First-principles data

| Compound | System | Theory | Remark | Result |
|---|---|---|---|---|
| m-HfO2 (010) slab in vacuum (P21/c, 6 cation layers) | with 2 HF taken up on each face per 26 Å² cell | r2SCAN+rVV10 | not checked against measurements; sensitive to the arrangement of H; the k-mesh can miss a band edge | ionisation energy (mean of both faces) 7.64 eV; electron affinity (mean of both faces) 2.90 eV; calculated band gap (counting any surface states) 4.7 eV |
| a free-standing (010) film of 12 cation layers cut from monoclinic (P21/c) Hf0.5Zr0.5O2 | Hf and Zr in alternate planes, bare | one-shot HSE06 on r2SCAN+rVV10 orbitals and geometries | not checked against measurements; the k-mesh can miss a band edge | ionisation energy (face with the higher vacuum level) 8.92 eV; ionisation energy (face with the lower vacuum level) 8.84 eV; electron affinity (face with the higher vacuum level) 3.69 eV; electron affinity (face with the lower vacuum level) 3.61 eV; calculated band gap (counting any surface states) 5.2 eV |
| m-ZrO2 (100) slab in vacuum (P21/c, 12 cation layers) | bare | one-shot HSE06 on r2SCAN+rVV10 orbitals and geometries | not checked against measurements; the k-mesh can miss a band edge | ionisation energy (mean of both faces) 8.25 eV; electron affinity (mean of both faces) 3.17 eV; calculated band gap (counting any surface states) 5.1 eV |
| unsupported 6-cation-layer slab model of the brookite TiO2 (100) surface | indexed on a 9.2 × 5.4 × 5.1 Å cell, with 1 × (3 O replaced by 2 N) on each face per 28 Å² cell | HSE06 on r2SCAN+rVV10 geometries | not checked against measurements; the k-mesh can miss a band edge | ionisation energy (mean of both faces) 7.01 eV; electron affinity (mean of both faces) 3.66 eV; calculated band gap (counting any surface states) 3.4 eV |